First-principles data

1. quartz (O₂Si) (P3₂21), phosphorus–vacancy defect pair (P_{Si}–Vac_{O}), net spin 1 μB at charge +2 and 0 μB at charge +1, in a metastable form at charge +1: r²SCAN (remark: this method missed its lab check) (+2/+1) thermodynamic transition level above the valence band edge 1.04 eV, (+2/+1) thermodynamic transition level below the conduction band edge 5.56 eV